Calculated properties

O vacancy decorated with 2 F atoms near the amorphous HfO₂/amorphous InGa₃Zn₂O₈ interface (a-InGa₃Zn₂O₈ side of interface 1, d = 2.5 Å) was studied in HISS (remark: one site in one model; not checked against measurements), where its energy required to remove 2 F as free atoms, with the charge staying at 0 equals 9.02 eV and its Eb relative to 2 free F atoms (positive if bound), EF at the CBM of a-InGa₃Zn₂O₈ equals 9.02 eV.

A copper interstitial defect in 4H-SiC (polytype 4H, defect charge +1, defect conc. 1E20/cm3, temp. 300 K, RTA, excl. free-carrier scattering) was studied in HSE06 (partly with r2SCAN force constants) + T-matrix and Boltzmann transport (remark: the same calculation in r2SCAN missed its lab check on dopants that give free carriers; the defect's scattering is probably a little low; from a small supercell, whose images affect the defect strongly), where its frequency below which phonons carry 50% of the heat equals 2.6 THz and its Λph at 50% cumulative κph equals 1600 nm.

gaseous Mo(O)H (name: hydridooxomolybdenum) was studied in B2GP-PLYP-D3(BJ)//ωB97X-D3(BJ) (remark: the doublet is spin-contaminated, so the true gap may differ much), where its electronic spin-state splitting E_doublet − E_quartet equals 0.38 eV.

the gas-phase reaction Si(iBu)(NMe2)3 → SiH(NMe2)3 + Me2C=CH2 was studied in transition-state theory on ωB97M-V//PBE0-D3(BJ) (remark: not checked against measurements), where its log10 of the high-pressure-limit rate constant in s⁻¹ at 200 °C equals -22.0, its log10 of the high-pressure-limit rate constant in s⁻¹ at 300 °C equals -15.9 and its log10 of the high-pressure-limit rate constant in s⁻¹ at 400 °C equals -11.5.

Within DFT-LDA, wurtzite GaN with Sc on 41.7% of the cation sites ((0001) film at -1% biaxial strain, one quasi-random Ga28Sc20N48 cell) (remark: not checked against measurements) is found to have an electromechanical coupling factor kt² of 9.5 %.

the reaction TaCp(CO)4(g) + 3 Al(CH3)3(g) + 28/11 H2(g) → Al3Ta(s) + CpH(g) + 27/22 C2H4(g) + 4 CO(g) + 72/11 CH4(g) was studied in CCSD(T) with measured sublimation enthalpies and rev-vdW-DF2's formation energy of the solid, where its reaction enthalpy at 298 K equals -1.54 eV.

Within r2SCAN with semicore states, a Zn atom (bonded to 4 O at 1.89 to 2.06 Å) (the higher in coupling of 2 such) in amorphous phase of InGaZnO₄ (3 K/ps quench) (pristine, quenched model 4) (remark: such values missed their lab check; a learned potential made the glass) is found to have a ⁶⁷Zn quadrupole coupling C_Q (eQV_zz/h) of -23.0 MHz.

tetragonal (P42/nmc) ZrO₂:La with La at a cation-site fraction of 12.5% and compensating V_O at an O-site fraction of 3.12% (Zr₂₈La₄O₆₂ SQS supercell, one configuration, matched to the polar phase's (111) plane at -2% biaxial strain, own lowest-energy orientation) was studied in r2SCAN+rVV10 (remark: the tetragonal cell is distorted, and is tetragonal only on average), where its La effective coordination number equals 7.5, its average length of bonds to La equals 2.429 Å, its Zr effective coordination number equals 6.7, its average length of bonds to Zr equals 2.151 Å, its O effective coordination number equals 3.4 and its average length of bonds to O equals 2.167 Å.

Within rev-vdW-DF2//r2SCAN+rVV10, isopropoxodimethylaluminium adsorbed on a full inhibitor layer of acetylacetone (enol) (bound by Hacac → C5H7O2* + ½ H2; 2.7 per nm²) on bare Cu(111) (1.48 nm² cell) (remark: not checked against measurements; the inhibitors move aside, over an unknown barrier) is found to have a molecular adsorption energy (negative if bound) of -1.12 eV.

Within HSE, oxygen-site bromine in m-HfO₂ (O site, CN = 3 (Hf), d_avg = 2.08 Å, M = 1 μB (q = +2), 0 μB (q = +1)) (remark: it has rearranged away from the named sites; one charge is never the lowest (negative U)) is found to have a generalised configuration coordinate offset ΔQ between the +2 and +1 charge states of 4.23 amu^½ Å and a maximum ionic displacement between the +2 and +1 charge states of 0.32 Å.

An O atom (bonded to 2 In and 2 Zn at 1.96 to 2.31 Å) in amorphous In-Ga-Zn-O (In:Ga:Zn = 4:1:1) (pristine, quenched model 4) was studied in r²SCAN (remark: such values missed their lab check; a learned potential made the glass), where its ¹⁷O quadrupolar coupling constant C_Q equals 1.04 MHz and its ηQ equals 0.49.

Within rev-vdW-DF2, Ir(C2H4)2(acac) adsorbed on Ir(211) precovered with 4.4 Al per nm² (1.82 nm² cell, acac: acetylacetonate) (remark: an adsorbed state may be short-lived) is found to have an adsorbate net charge from Bader charge analysis of -0.92 e, a Δφ on adsorption of -0.74 eV and a highest harmonic vibrational frequency of the adsorbate of 3114 cm⁻¹.

Within r2SCAN+rVV10 with HSE06 band edges, arsenic-site copper in α-As₂Se₃ (Wyckoff position 4e, coordinated by 3 Se at 2.43 Å on average) (remark: this method missed its lab check) is found to have a highest stable charge state of 2 e and a lower end of the stable charge-state range of -2 e.

Within rev-vdW-DF2, the splitting of an adsorbed H₂ molecule into 2 H adatoms on Ni(111) (remark: this method missed its lab check; it probably has a faster way to split) is found to have an activation energy (Ea) relative to the adsorbed reactant state of 0.07 eV and a transition-state level on the energy profile, with the gas-phase reactant as zero of -0.19 eV.

Within r2SCAN+rVV10, aniline adsorbed on a-MoO₃ with 4.1 OH/nm² (Mo native oxide model) (surface cell area 1.46 nm²) (remark: an electron probably moves on adsorption; one patch of a glass that a learned potential made; the adsorbed molecule is an ion) is found to have a shortest H–O distance between the molecule and the surface (H in the molecule, O in the surface) of 1.95 Å and a net QTAIM (Bader) charge of the adsorbed species of 0.94 e.

Tetrakis(dimethylamido)hafnium adsorbed on a full inhibitor layer of benzaldehyde (bound by benzaldehyde → C7H5O* + ½ H2; 2.5 per nm²) on bare Ru(0001) (1.57 nm² cell) was studied in transition-state theory on rev-vdW-DF2//r2SCAN+rVV10 (remark: not checked against measurements; with estimated vibrations), where its Arrhenius activation energy for molecular desorption (250 °C) equals 0.67 eV, its log10(k_des/s⁻¹) for molecular desorption at 150 °C equals 11.1 and its log10(k_des/s⁻¹) for molecular desorption at 250 °C equals 12.7.